When Ge at the Ga position (14-fold site) in Ru3PtGa4 (space group R-3m) (1 out of 16) is calculated with PBEsol, the substitution energy is 0.09 eV.

We ran PBEsol on Ni at the Cu position in TmFe4Cu3O12 (space group Im-3) (1 out of 6) and found that its density of states within about 0.4 eV of the Fermi level is 0.793 states/eV per atom, its spin polarisation near the Fermi level is -53.90 %, its net spin moment of the cell is 14.5 μB and its largest spin moment on one atom is 1.705 μB.

We ran HSE06 on the (010) surface of Hf2NiGeSi (space group C2/m) (5.8 Å film) (remark: doubtful: it includes the strain energy of another functional's geometry) and found that its surface energy is 2.44 J/m2.

When Hg at the Zn position in Zr2Cu2Zn (space group P4/mbm) (1 out of 6) is calculated with PBEsol, the substitution energy is -0.34 eV.